crystal, space group, system, theory, remark, result
(0001) surface of β-Si3N4 terminated by NH2 (6.0 nm⁻²) and NH (6.0 nm⁻²), -, "etch step (*N)2(*NH)Si(CF3) + HF(g) → (*N)2(*NH)SiF + CHF3(g) (HF replacing CF3), 1.50 nm² cell", transition-state theory on rev-vdW-DF2//r2SCAN+rVV10, r2SCAN+rVV10 missed its lab check on barriers; a higher saddle may lie on the way; a lower path may exist, log10(r/s⁻¹) for barrier crossing per vacant site from the gas at 1 Torr and 250 °C -12.9; log10(r/s⁻¹) for barrier crossing per vacant site from the gas at 1 Torr and 600 °C -6.0; log₁₀ of the surface reaction rate constant k (s⁻¹) from the adsorbed state at 25 °C -26.8; log₁₀ of the surface reaction rate constant k (s⁻¹) from the adsorbed state at 250 °C -9.1; log₁₀ of the surface reaction rate constant k (s⁻¹) from the adsorbed state at 600 °C 0.3
abstraction reaction Ta(CH3)3Cl2 + Br → Ta(CH2)(CH3)2Cl2 + HBr in the gas phase, -, -, ωB97X-D3(BJ), -, molar reaction entropy ΔrS at T = 298 K and p = 1 bar 40.3 J/(mol K); zero-point energy correction to the reaction enthalpy -18.4 kJ mol⁻¹
Sn_2/TiC(100) (clean surface), -, "lowest form found, unreacted with the surface", DFT-PBEsol, the same calculation in r2SCAN+rVV10 missed its lab check, "binding energy per atom relative to isolated adatoms (positive = bound) 0.63 eV; binding energy of one atom to the rest of the adsorbed cluster, relative to an isolated adatom (positive if bound) 1.26 eV"
ordered Hf0.5Zr0.5O2, Pc, "W_Hf-H_i pair, net spin 1 μB at charge 0 and 2 μB at charge -1, in a metastable form at charge 0", DFT-r2SCAN, such values missed their lab check, "Franck–Condon relaxation energy in charge state 0 after a vertical transition from charge state -1 1.01 eV; electron–phonon coupling strength (Huang–Rhys factor) in charge state 0, from the geometry of charge state -1 23; ħΩ (charge 0, 0/-1 configuration coordinate) 37 meV; Franck–Condon relaxation energy in charge state -1 after a vertical transition from charge state 0 0.99 eV; electron–phonon coupling strength (Huang–Rhys factor) in charge state -1, from the geometry of charge state 0 23; ħΩ (charge -1, 0/-1 configuration coordinate) 35 meV"
AlN (P63mc) with O on 1.39% of the N sites (6.7×10²⁰ cm⁻³), -, "periodic array of neutral dopants, at the undoped r2SCAN lattice, no spin-orbit coupling", LAK on r2SCAN geometries, the same calculation in HSE06 missed its lab check, "free-carrier optical mass for light polarised along c (rigid-band host, equal electron concentration) 0.443 m0; optical effective mass normal to c of the undoped host at the same electron density in the rigid-band approximation 0.462 m0"
amorphous SiO2 with 4.1 OH/nm², -, "band of the antisymmetric Si-O stretch of O bonded to two Si (one mode per cell) at the reacting site before the step O-H* + O-SiH3* → (O)2SiH2* + H2 (earlier: SiH3(NiPr2) binds at O-H and loses NiPr2 as HNiPr2), 1.5 nm² cell", r2SCAN+rVV10, "such values missed their lab check in r2SCAN+rVV10; one small patch, and a learned potential made the glass", harmonic wavenumber 1076 1/cm; harmonic band position after H → D exchange 1068 1/cm
a-InGaZnO (In:Ga:Zn = 4:2:3), -, "O atom (bonded to 3 In; 3.14 Å from the defect) at an O vacancy with one H 3.7 Å away (charge -1; as H on metal; the missing O was bonded to 1 In, 1 Ga and 2 Zn; the metals nearest to the vacant site are Zn at 1.6 Å, In at 2.0 Å, In at 2.2 Å, Zn at 2.3 Å and Ga at 3.0 Å)", HSE06 on r2SCAN geometries, "such values missed their lab check; a learned potential made the glass; it may ionize in a larger cell; metals trap two of the electrons, and in HSE06 such forms are almost never as stable as charge +1", C_Q(¹⁷O) 6.14 MHz
gaseous GeMeCl, -, name: chloro(methyl)germanium, binary-encounter-Bethe (BEB) theory on G0W0 levels//ωB97X-D3(BJ), not checked against measurements, Maxwellian-averaged ionization rate coefficient at an electron temperature of 2 eV 3.8e-16 m³/s; Maxwellian-averaged ionization rate coefficient at an electron temperature of 3 eV 2.9e-15 m³/s; Maxwellian-averaged ionization rate coefficient at an electron temperature of 5 eV 1.8e-14 m³/s; Maxwellian-averaged ionization rate coefficient at an electron temperature of 10 eV 8.4e-14 m³/s
Hf2Si2O5N2 glass, -, "reaction Hf-O + HCl → Hf-Cl + H-O of one molecule with one Hf-O bond, at one 1.96 Å bond picked for a low product, with the attacked Hf bonded to 6 O, and the leaving O to 2 Hf at an angle of 147° to the bond", rev-vdW-DF2 on r2SCAN+rVV10 geometries, the same calculation in r2SCAN+rVV10 missed its lab check on reaction energies; a learned potential made the glass; other bonds change too; the search is unsure in glasses with a metal; the molecule splits at another bond first; the attacked bond doesn't fully break, "energy of reaction from the separated gas molecule and glass, negative when energetically favored -1.68 eV"
a shorted capacitor of polar (Pca21) ZrO2 (001) between Ru(0001) electrodes, -, "8 cation planes thick, hcp Ru strained to fit the film, abrupt single-domain model, polarization counted from cubic fluorite, polarized from bottom to top, with one O moved from the film's outermost layer into the electrode at the bottom interface, one per 80 Å², neutral cell, planes counted from the interface that the polarization points away from", r2SCAN+rVV10, not checked against measurements; the electrode is strained by up to 5.5%, Fermi-level-referenced band shift from the defect at cation plane 1 -0.07 eV; Fermi-level-referenced band shift from the defect at cation plane 2 -0.13 eV; Fermi-level-referenced band shift from the defect at cation plane 3 -0.13 eV; Fermi-level-referenced band shift from the defect at cation plane 4 -0.10 eV; Fermi-level-referenced band shift from the defect at cation plane 5 -0.08 eV; Fermi-level-referenced band shift from the defect at cation plane 6 -0.05 eV
"InP(110) slab, initially bare, with O surface coverage of 24.5 atoms per square nanometre", -, 1.47 nm² cell, r2SCAN+rVV10, "a rebuilt layer, which a real surface needn't reach", "mean net Bader charge before modification, lifted surface P atoms bonded to 4 added O atoms -0.82 e; average Bader atomic charge after the modification, for lifted surface P bonded to 4 of the added O 3.86 e"
"unpassivated Si0.5Ge0.5(100), p(2×2) buckled-dimer reconstruction", -, "etch step (*Ge)2(*SiCl)GeCl → the surface without it + GeCl2(g) (GeCl2 leaving, with its neighbour's Cl; once the site has reacted with 1 Cl2), 1.22 nm² cell", RPBE//r2SCAN+rVV10, r2SCAN+rVV10 missed its lab check on barriers; for the first to leave a perfect terrace; one random arrangement of the alloy; the products lie above the transition state; the saddle covers only part of the step; the saddle may be that of another motion, "activation barrier 2.43 eV; overall activation energy (maximum energy rise from any state to any later state, desorption included) 3.28 eV"